Computed values

r²SCAN+D3(BJ)-ATM run on Bi3AsS3Te3 (space group Pm) finished: volume = 29.3 Å³/atom
r²SCAN run on PbSn2ZnSeS3 (space group Cm, No. 8) finished: volume = 26.2 Å³/atom
MACE-MPA-0 (machine-learned potential) run on CaHfGeO5 (space group C2/c, No. 15) finished: volume = 13.7 Å³/atom
GGA-PBEsol run on Cr3IrN (space group Pm-3m, No. 221) finished: volume = 10.7 Å³/atom
DFT-LDA run on Li2AgAuSnS4 (space group I222) finished: volume = 19.7 Å³/atom
PET-OMat-S (machine-learned potential) run on BaAs (space group P-62m, No. 189) finished: volume = 37.0 Å³/atom
MACE-MPA-0 (machine-learned potential) run on Fe2GaV (space group Fm-3m, No. 225) finished: volume = 12.0 Å³/atom
HSE run on Li2PbGeSe4 (space group I-42m, No. 121) finished: volume = 23.9 Å³/atom
r²SCAN run on Ba4Mg2BiAsSb2 (space group Pm) finished: volume = 37.2 Å³/atom
PET-OMat-S (machine-learned potential) run on ordered In0.4Ga0.6As0.6P0.4 (space group R3m, No. 160) finished: volume = 24.9 Å³/atom
r²SCAN+rVV10 run on SrCoF6 (space group R-3m) finished: volume = 12.4 Å³/atom
HSE run on In3AlN3As (space group Cm, No. 8) finished: volume = 16.5 Å³/atom
r²SCAN run on BaP3 (space group C2/m, No. 12), under biaxial strain of +3% in the (100) plane finished: volume = 25.8 Å³/atom
GGA-PBEsol run on Cs2AgAuTiS4 (space group C222, No. 21) finished: volume = 26.4 Å³/atom
r²SCAN run on WAlS4 (space group Cmmm, No. 65) finished: volume = 19.0 Å³/atom
r²SCAN+SOC run on BaPbC4N4S4 (space group C2, No. 5) finished: volume = 20.4 Å³/atom